Relaxed structures from a DFT study of the gas-phase ligand exchange Pt(CH3)2(cod) + SiCl4 → Pt(CH3)(cod)Cl + SiCl3CH3; cod: 1,5-cyclooctadiene

They can include metastable forms and fragments. Learned potentials proposed many of the starting structures.

The products' complex (10 C, 4 Cl, 18 H, 1 Pt and 1 Si atoms, singlet), relaxed in ωB97X-D3(BJ):
34
pbc="F F F"
Pt 0.297 0.324 -0.925
C 1.138 2.178 -0.773
H 2.083 2.184 -0.206
H 0.433 2.868 -0.286
H 1.326 2.551 -1.792
C -2.601 3.358 0.612
H -2.24 4.373 0.837
H -3.674 3.404 0.369
H -2.063 2.953 -0.259
C 2.101 -0.658 -0.373
H 2.916 0.023 -0.64
C 1.361 -0.335 0.781
H 1.667 0.56 1.332
C 0.51 -1.293 1.585
H -0.159 -0.682 2.208
H 1.153 -1.859 2.283
C -0.338 -2.26 0.736
H 0.223 -3.178 0.509
H -1.209 -2.576 1.329
C -0.84 -1.645 -0.558
H -1.875 -1.293 -0.573
C -0.195 -1.727 -1.771
H -0.774 -1.459 -2.66
C 1.155 -2.362 -2.03
H 1.036 -3.453 -2.162
H 1.516 -1.974 -2.995
C 2.208 -2.067 -0.947
H 2.144 -2.798 -0.128
H 3.21 -2.193 -1.384
Cl -3.459 2.898 3.656
Si -2.35 2.272 2.063
Cl -0.398 2.255 2.663
Cl -1.407 1.267 -2.17
Cl -2.894 0.345 1.67
